the aqueous cleavage of the Si-H bond of Si(SiH3)(OH)2-H (a cluster model of silicon) by HF2⁻, 3 further explicit waters, etchant at 1 mol/L, associative path by ωB97M-V/SMD//B3LYP-D4 (remark: this method missed its lab check; the change with temperature is unreliable) -> Gibbs energy barrier at 80 °C (largest rise from the reactants or any minimum reached first) 59.6 kJ/mol, log10 of the Eyring rate per bond in s⁻¹ (80 °C, 1 mol/L of etchant) 4.1
Al–O bond cleavage in the aluminum silicate cluster model [Al(OH)$_3$–OSi(OH)$_3$]⁻ by aqueous H$_3$PO$_4$, plus 3 explicit H2O, etchant conc. 1 M, route beginning with attachment of the incoming group to the metal by ωB97M-V/SMD//B3LYP-D4 (remark: this method missed its lab check; the change with temperature is unreliable; the metal has fewer neighbors than in many solids, so may react far more easily than its film; the metal may hold too few waters; ωB97M-V's barriers on metals are below measured ones; forms with a further bridge, which can be much lower, were left out) -> Gibbs energy barrier at 80 °C (largest rise from the reactants or any minimum reached first) 46.5 kJ/mol, log10 of the Eyring rate per bond in s⁻¹ (80 °C, 1 mol/L of etchant) 6.0, Gibbs energy barrier at 160 °C (largest rise from the reactants or any minimum reached first) 50.2 kJ/mol, log10 of the Eyring rate per bond in s⁻¹ (160 °C, 1 mol/L of etchant) 6.9
Si–O bond cleavage in Si(OH)F$_2$-OSiH$_3$ (a cluster model of SiO$_2$) by NH$_2$O⁻ in aqueous solution, microsolvated by 3 extra waters, 1 mol/L etchant, associative route by ωB97M-V/SMD//B3LYP-D4 (remark: this method missed its lab check; the change with temperature is unreliable) -> Gibbs energy barrier at 80 °C (largest rise from the reactants or any minimum reached first) 74.9 kJ/mol, log10 of the Eyring rate per bond in s⁻¹ (80 °C, 1 mol/L of etchant) 1.8
aqueous cleavage of the Zn-O bond of Zn(OH)(H2O)2-OGa(OH)2(H2O) (a cluster model of an oxide of In, Ga, Zn or Sn, such as IGZO or ITO) by HF with H3O⁺, reactants plus 3 explicit H2O, preformed etchant complex conc. 1 M, incoming group attaches to the metal first by ωB97M-V/SMD//B3LYP-D4 (remark: this method missed its lab check; the change with temperature is unreliable; the metal has fewer neighbors than in many solids, so may react far more easily than its film; the metal may hold too few waters; ωB97M-V's barriers on metals are below measured ones; forms with a further bridge, which can be much lower, were left out) -> Gibbs energy barrier at 80 °C (largest rise from the reactants or any minimum reached first) 28.1 kJ/mol, log10 of the Eyring rate per bond in s⁻¹ (80 °C, 1 mol/L of preassociated etchant) 8.7
Ge-Ge bond oxidation by HO$_2$⁻ in water (Ge cluster model GeH$_2$(OH)-GeH$_3$), concerted oxidation with 3 additional explicit waters, etchant concentration 1 mol L⁻¹ by ωB97M-V/SMD//B3LYP-D4 (remark: this method missed its lab check; the change with temperature is unreliable; ωB97M-V's barriers for Ge and SiGe are far above those from measured etch rates) -> Gibbs energy barrier at 80 °C (largest rise from the reactants or any minimum reached first) 95.4 kJ/mol, log10 of the Eyring rate per bond in s⁻¹ (80 °C, 1 mol/L of etchant) -1.2
attack of aqueous F⁻, accompanied by NH$_4$⁺, on SiO$_2$ (modeled by the SiF$_3$-OSi(OH)$_3$ cluster) with rupture of the Si–O bond, microsolvated by 3 additional H2O, c(preassociated etchant) = 1 mol/L, associative path by ωB97M-V/SMD//B3LYP-D4 (remark: this method missed its lab check; the change with temperature is unreliable) -> Gibbs energy barrier at 80 °C (largest rise from the reactants or any minimum reached first) 41.1 kJ/mol, log10 of the Eyring rate per bond in s⁻¹ (80 °C, 1 mol/L of preassociated etchant) 6.8
the aqueous cleavage of the Si-O bond of SiF3-OB(OH)2 (a cluster model of borosilicate glass) by water, 3 further explicit waters, in pure water, associative path by ωB97M-V/SMD//B3LYP-D4 (remark: this method missed its lab check; the change with temperature is unreliable) -> Gibbs energy barrier at 80 °C (largest rise from the reactants or any minimum reached first) 36.4 kJ/mol, log10 of the Eyring rate per bond in s⁻¹ (80 °C, in pure water) 7.5, Gibbs energy barrier at 160 °C (largest rise from the reactants or any minimum reached first) 47.7 kJ/mol, log10 of the Eyring rate per bond in s⁻¹ (160 °C, in pure water) 7.2
breaking of the Si-O bond in a cluster model of SiO$_2$, SiF$_3$-OSi(OSiH$_3$)$_3$, on reaction with H$_3$PO$_4$ in the aqueous phase, microsolvated by 3 extra waters, 1 mol/L etchant, associative route by ωB97M-V/SMD//B3LYP-D4 (remark: this method missed its lab check; the change with temperature is unreliable) -> Gibbs energy barrier at 80 °C (largest rise from the reactants or any minimum reached first) 59.1 kJ/mol, log10 of the Eyring rate per bond in s⁻¹ (80 °C, 1 mol/L of etchant) 4.1, Gibbs energy barrier at 160 °C (largest rise from the reactants or any minimum reached first) 77.0 kJ/mol, log10 of the Eyring rate per bond in s⁻¹ (160 °C, 1 mol/L of etchant) 3.7
the aqueous oxidation of the Si-Si bond of Si(SiH3)F2-SiH3 (a cluster model of silicon) by HO2⁻, 3 further explicit waters, etchant at 1 mol/L, multistep oxidation by ωB97M-V/SMD//B3LYP-D4 (remark: this method missed its lab check; the change with temperature is unreliable) -> Gibbs energy barrier at 80 °C (largest rise from the reactants or any minimum reached first) 29.9 kJ/mol, log10 of the Eyring rate per bond in s⁻¹ (80 °C, 1 mol/L of etchant) 8.5
the aqueous cleavage of the Si-Si bond of SiH(OSiH3)(SiH3)-SiH3 (a cluster model of silicon's native oxide) by F⁻, 3 further explicit waters, etchant at 1 mol/L, associative path by ωB97M-V/SMD//B3LYP-D4 (remark: this method missed its lab check; the change with temperature is unreliable; B3LYP-D4 and ωB97M-V disagree, so the saddle may be misplaced) -> Gibbs energy barrier at 80 °C (largest rise from the reactants or any minimum reached first) 75.0 kJ/mol, log10 of the Eyring rate per bond in s⁻¹ (80 °C, 1 mol/L of etchant) 1.8
the aqueous cleavage of the Ge-O bond of Ge(OH)3-OGe(OH)3 (a cluster model of GeO2) by water, 3 further explicit waters, in pure water, associative path by ωB97M-V/SMD//B3LYP-D4 (remark: this method missed its lab check; the change with temperature is unreliable) -> Gibbs energy barrier at 80 °C (largest rise from the reactants or any minimum reached first) 61.0 kJ/mol, log10 of the Eyring rate per bond in s⁻¹ (80 °C, in pure water) 3.8, Gibbs energy barrier at 160 °C (largest rise from the reactants or any minimum reached first) 78.3 kJ/mol, log10 of the Eyring rate per bond in s⁻¹ (160 °C, in pure water) 3.5
Ge-H scission by H2O (aq., Ge(SiH$_3$)$_2$F-H cluster for SiGe), +3 explicit H2O, pure H2O, associative by ωB97M-V/SMD//B3LYP-D4 (remark: this method missed its lab check; the change with temperature is unreliable; ωB97M-V's barriers for Ge and SiGe are far above those from measured etch rates) -> Gibbs energy barrier at 80 °C (largest rise from the reactants or any minimum reached first) 144.6 kJ/mol, log10 of the Eyring rate per bond in s⁻¹ (80 °C, in pure water) -8.5, Gibbs energy barrier at 160 °C (largest rise from the reactants or any minimum reached first) 158.0 kJ/mol, log10 of the Eyring rate per bond in s⁻¹ (160 °C, in pure water) -6.1
Si–O bond cleavage in SiF$_3$-OSi(OH)F$_2$ (a cluster model of SiO$_2$) by HF$_2$⁻ in aqueous solution, microsolvated by 3 extra waters, 1 mol/L etchant, associative route by ωB97M-V/SMD//B3LYP-D4 (remark: this method missed its lab check; the change with temperature is unreliable) -> Gibbs energy barrier at 80 °C (largest rise from the reactants or any minimum reached first) 24.2 kJ/mol, log10 of the Eyring rate per bond in s⁻¹ (80 °C, 1 mol/L of etchant) 9.3
the aqueous cleavage of the Ge-H bond of GeH(GeH3)2-H (a cluster model of germanium) by water, no further explicit waters, etchant at 1 mol/L, direct path with no adduct by ωB97M-V/SMD//B3LYP-D4 (remark: this method missed its lab check; the change with temperature is unreliable; ωB97M-V's barriers for Ge and SiGe are far above those from measured etch rates) -> Gibbs energy barrier at 80 °C (largest rise from the reactants or any minimum reached first) 217.4 kJ/mol, log10 of the Eyring rate per bond in s⁻¹ (80 °C, in pure water) -19.3, Gibbs energy barrier at 160 °C (largest rise from the reactants or any minimum reached first) 224.5 kJ/mol, log10 of the Eyring rate per bond in s⁻¹ (160 °C, in pure water) -14.1
the aqueous cleavage of the Si-N bond of Si(NH2)2F-NHSiH3 (a cluster model of silicon nitride) by HF2⁻, 6 further explicit waters, etchant at 1 mol/L, associative path by ωB97M-V/SMD//B3LYP-D4 (remark: this method missed its lab check; the change with temperature is unreliable; probably overstates the barrier, as another protonated group would leave first; ωB97M-V's Si-N barriers are far below those from measured etch rates) -> Gibbs energy barrier at 80 °C (largest rise from the reactants or any minimum reached first) 58.6 kJ/mol, log10 of the Eyring rate per bond in s⁻¹ (80 °C, 1 mol/L of etchant) 4.2
aqueous-phase scission of the Si-O linkage by H$_3$PO$_4$ in the Si(CH$_3$)$_2$F-OSiH$_3$ cluster representing a low-κ SiCOH dielectric, microsolvated by 3 extra waters, 1 mol/L etchant, associative route by ωB97M-V/SMD//B3LYP-D4 (remark: this method missed its lab check; the change with temperature is unreliable) -> Gibbs energy barrier at 80 °C (largest rise from the reactants or any minimum reached first) 102.0 kJ/mol, log10 of the Eyring rate per bond in s⁻¹ (80 °C, 1 mol/L of etchant) -2.2, Gibbs energy barrier at 160 °C (largest rise from the reactants or any minimum reached first) 119.6 kJ/mol, log10 of the Eyring rate per bond in s⁻¹ (160 °C, 1 mol/L of etchant) -1.5
the aqueous cleavage of the Si-C bond of Si(CH3)3-CH3 (a cluster model of a low-k organosilicate) by water, 3 further explicit waters, in pure water, dissociative path by ωB97M-V/SMD//B3LYP-D4 (remark: this method missed its lab check; the change with temperature is unreliable) -> Gibbs energy barrier at 80 °C (largest rise from the reactants or any minimum reached first) 224.1 kJ/mol, log10 of the Eyring rate per bond in s⁻¹ (80 °C, in pure water) -20.3, Gibbs energy barrier at 160 °C (largest rise from the reactants or any minimum reached first) 234.6 kJ/mol, log10 of the Eyring rate per bond in s⁻¹ (160 °C, in pure water) -15.3
the aqueous oxidation of the Ge-Si bond of GeH-Si at a corner of a ten-atom cage cut from silicon and capped with H, as on a (111) face, with Si elsewhere (a cluster model of SiGe) by HO2⁻, 3 further explicit waters, etchant at 1 mol/L, multistep oxidation by ωB97M-V/SMD//B3LYP-D4 (remark: this method missed its lab check; the change with temperature is unreliable; ωB97M-V's barriers for Ge and SiGe are far above those from measured etch rates) -> Gibbs energy barrier at 80 °C (largest rise from the reactants or any minimum reached first) 53.2 kJ/mol, log10 of the Eyring rate per bond in s⁻¹ (80 °C, 1 mol/L of etchant) 5.0
aqueous cleavage of the Si-O bond of Si(OSi(OH)3)(OH)2-OSi(OH)3 (a cluster model of SiO2) by HF2⁻, microsolvated by 3 extra waters, 1 mol/L etchant, associative route by ωB97M-V/SMD//B3LYP-D4 (remark: this method missed its lab check; the change with temperature is unreliable) -> Gibbs energy barrier at 80 °C (largest rise from the reactants or any minimum reached first) 44.4 kJ/mol, log10 of the Eyring rate per bond in s⁻¹ (80 °C, 1 mol/L of etchant) 6.3
cleavage of the Si–O bond in the borosilicate glass model cluster SiF$_3$-OB(OH)$_2$ by aqueous H$_3$PO$_4$, microsolvated by 3 extra waters, 1 mol/L etchant, associative route by ωB97M-V/SMD//B3LYP-D4 (remark: this method missed its lab check; the change with temperature is unreliable; rough, as its top isn't a saddle) -> Gibbs energy barrier at 80 °C (largest rise from the reactants or any minimum reached first) 38.8 kJ/mol, log10 of the Eyring rate per bond in s⁻¹ (80 °C, 1 mol/L of etchant) 7.1, Gibbs energy barrier at 160 °C (largest rise from the reactants or any minimum reached first) 55.9 kJ/mol, log10 of the Eyring rate per bond in s⁻¹ (160 °C, 1 mol/L of etchant) 6.2
breaking of the Ti-O bond in a cluster model of TiO$_2$, Ti(OH)$_3$-OTi(OH)$_3$, on reaction with HBr in the aqueous phase, reactants plus 3 explicit H2O, preformed etchant complex conc. 1 M, incoming group attaches to the metal first by ωB97M-V/SMD//B3LYP-D4 (remark: this method missed its lab check; the change with temperature is unreliable; the metal has fewer neighbors than in many solids, so may react far more easily than its film; the metal may hold too few waters; ωB97M-V's barriers on metals are below measured ones; forms with a further bridge, which can be much lower, were left out) -> Gibbs energy barrier at 80 °C (largest rise from the reactants or any minimum reached first) 54.6 kJ/mol, log10 of the Eyring rate per bond in s⁻¹ (80 °C, 1 mol/L of preassociated etchant) 4.8
aqueous-phase reaction of HF with the borosilicate glass cluster model Si(OH)$_3$-OB(OH)$_3$⁻ that breaks the Si–O bond, microsolvated by 3 extra waters, 1 mol/L etchant, associative route by ωB97M-V/SMD//B3LYP-D4 (remark: this method missed its lab check; the change with temperature is unreliable) -> Gibbs energy barrier at 80 °C (largest rise from the reactants or any minimum reached first) 68.8 kJ/mol, log10 of the Eyring rate per bond in s⁻¹ (80 °C, 1 mol/L of etchant) 2.7
aqueous cleavage of the Hf-N bond of Hf(NH2)3-NHHf(NH2)3 (a cluster model of a nitrogen-rich nitride of Hf) by H2O2 (keeping its O-O bond), plus 3 explicit H2O, etchant conc. 1 M, route beginning with attachment of the incoming group to the metal by ωB97M-V/SMD//B3LYP-D4 (remark: this method missed its lab check; the change with temperature is unreliable; rough, as its top isn't a saddle; the metal has fewer neighbors than in many solids, so may react far more easily than its film; the metal may hold too few waters; ωB97M-V's barriers on metals are below measured ones; forms with a further bridge, which can be much lower, were left out) -> Gibbs energy barrier at 80 °C (largest rise from the reactants or any minimum reached first, even off the path) 49.7 kJ/mol, log10 of the Eyring rate per bond in s⁻¹ (80 °C, 1 mol/L of etchant) 5.5
breaking of the Sn-O bond in a cluster model of SnO$_2$, Sn(OH)$_3$-OSn(OH)$_3$, on reaction with NH$_3$ in the aqueous phase, plus 3 explicit H2O, etchant conc. 1 M, route beginning with attachment of the incoming group to the metal by ωB97M-V/SMD//B3LYP-D4 (remark: this method missed its lab check; the change with temperature is unreliable; the metal has fewer neighbors than in many solids, so may react far more easily than its film; the metal may hold too few waters; ωB97M-V's barriers on metals are below measured ones; forms with a further bridge, which can be much lower, were left out) -> Gibbs energy barrier at 80 °C (largest rise from the reactants or any minimum reached first) 56.6 kJ/mol, log10 of the Eyring rate per bond in s⁻¹ (80 °C, 1 mol/L of etchant) 4.5